First-principles data

ordered Ga0.75Al0.25P [P-43m], lanthanum replacing gallium, an ordered alloy by r2SCAN → distance from the La atom to its nearest neighbour, P (charge +1) 2.73 Å, displacement of the La atom from the lattice site (charge +1) 0.61 Å, distance from the La atom to its nearest neighbour, P (charge 0) 2.75 Å, displacement of the La atom from the lattice site (charge 0) 0.15 Å